DFT results

Compound; Space group; Case; Functional; Energy of formation [eV/atom]
tetragonal MgLaScO4; I4mm, No. 107; 1/1 SL; r2SCAN; -3.3